First-principles data

| Compound | Method | Remark | Result |
|---|---|---|---|
| PdBi2 on AlN(0001) | r2SCAN with HSE06 band edges | this method failed its lab check | Schottky barrier to the conduction band 2.35 eV; Schottky barrier to the valence band 3.26 eV |
| P-3m1 BaMg2As2(0001) on C2/m Ga4GeO8(20-1) | r2SCAN+rVV10 with HSE06 band edges | - | hole barrier from BaMg2As2 into Ga4GeO8 4.61 eV; electron barrier from Ga4GeO8 into BaMg2As2 1.94 eV |
| AlGaAs2 (100) [zincblende (110)]/InGaP2 (112) [zincblende (110)] interface, fit 3 | r2SCAN+rVV10 | - | ideal work of separation 1.97 J/m²; min. cross-interface atomic distance 2.36 Å; potential step due to the interface dipole -0.02 eV |
| film of ZrGe2 (010) on Sb2Se3 (100) | r2SCAN+rVV10 with HSE06 band edges | this method failed a lab check: a barrier's change between two metals on one substrate | Schottky barrier to the conduction band 0.60 eV; Schottky barrier to the valence band 0.74 eV |
| Hg0.1875Cd0.8125S/Hg0.5Zn0.5Se heterostructure (substrate: InP(001)) | HSE06+SOC | - | electron barrier from Hg0.1875Cd0.8125S into Hg0.5Zn0.5Se -0.207 eV; hole barrier from Hg0.1875Cd0.8125S into Hg0.5Zn0.5Se -0.675 eV; calculated bandgap of Hg0.1875Cd0.8125S 1.727 eV; calculated bandgap of Hg0.5Zn0.5Se 0.845 eV |
| BiNbO4 (110)/LaNbO4 (110) interface | r2SCAN+rVV10 | - | work of separation W_sep 1.17 J/m²; smallest cross-interface atomic separation 2.09 Å; interfacial dipole shift 1.63 eV |
| PtTe2 on MoSTe | r2SCAN+rVV10 with HSE06 band edges | this method failed a lab check: barrier for holes | hole barrier from MoSTe into PtTe2 -0.285 eV |
| film of Ru (10-11) on CaCl2 (010) | r2SCAN+rVV10 with HSE06 band edges | this method failed a lab check: a barrier's change between two metals on one substrate | Schottky barrier to the conduction band 3.26 eV; Schottky barrier to the valence band 3.78 eV |
| Mo (110)–Ta2O5 (111) interface | r2SCAN+rVV10 with HSE06 band edges | - | Schottky barrier to the conduction band 0.89 eV |
| amorphous Y2O3 on GaAs | r2SCAN | a learned potential made the glass; this method failed its lab check | density ρ of the insulating film 4.997 g cm⁻³; insulator ε_∞ 3.810 |
| F-43m AlSb(111)B on P63mc MgTe(10-10) | r2SCAN+rVV10 with HSE06 band edges | - | hole barrier from AlSb into MgTe 1.44 eV; electron barrier from MgTe into AlSb -0.11 eV |
| Ta3AlC2 (0001)/rhombohedral MoS2 (0001) interface | r2SCAN+rVV10 | this method failed a lab check: work of separation | work of separation W_sep 2.32 J/m² |
| film of LiGa (100) on InSb (100) | r2SCAN+rVV10 with HSE06 band edges | this method failed a lab check: a barrier's change between two metals on one substrate | Schottky barrier to the conduction band 0.00 eV; Schottky barrier to the valence band 0.09 eV |
| Ru (0001)/NiWO4 (120) interface | r2SCAN+rVV10 | - | smallest cross-interface atomic separation 2.11 Å; interfacial dipole shift -0.21 eV |
| amorphous Y2O3 on SiGe | r2SCAN | a learned potential made the glass; this method failed its lab check | density ρ of the insulating film 4.997 g cm⁻³; insulator ε_∞ 3.810 |
| c-BN (100)/rhombohedral Al2O3 (11-23) interface | r2SCAN+rVV10 | - | work of separation W_sep 3.22 J/m²; smallest cross-interface atomic separation 1.45 Å; interfacial dipole shift 1.76 eV |
| Cmcm ZrSi2(010) on F-43m HoAuSn(110) | r2SCAN+rVV10 with HSE06 band edges | this method failed a lab check: a barrier's change between two metals on one substrate; 4f levels left out | Schottky barrier to the conduction band 0.05 eV; Schottky barrier to the valence band -0.01 eV |
| Sc5Si3/AlP (110) interface | r2SCAN with HSE06 band edges | this method failed its lab check | Schottky barrier to the conduction band 0.24 eV; Schottky barrier to the valence band 2.02 eV |
| HfO2/crystalline Cr interface | r2SCAN | a learned potential made the glass | vacuum work function of the electrode cleaved from the insulator 4.811 eV; W_sep (unrelaxed) 3.022 J/m² |
| MgO (100)/TiC (100) interface | r2SCAN+rVV10 | this method missed its lab check | zero-frequency relative permittivity of the film in the normal direction 9.79 |
| amorphous-SiO2/mostly crystalline HfO2 interface with an oxide layer of Be and Th in a 75:25 ratio | r2SCAN | a learned potential made the glass | change in threshold voltage -0.109 V; increase in total thickness (Δd) 1.645 Å; ΔE per cation vs. crystalline oxide 0.520 eV |
| YH2 (110)/HfSiO4 (101) interface | r2SCAN+rVV10 | this method failed a lab check: work of separation | work of separation W_sep 2.21 J/m² |
| Zr0.7Ti0.3O1.71N0.19/4H-SiC stack | r2SCAN with hybrid band edges | a learned potential made the glass | hole tunneling barrier 1.497 eV |
| TiO2 (112) [I4_1/amd]/triclinic HfZrO4 (001) [baddeleyite (001)] interface | r2SCAN+rVV10 | - | work of separation W_sep 2.33 J/m²; smallest cross-interface atomic separation 1.92 Å; interfacial dipole shift 0.40 eV |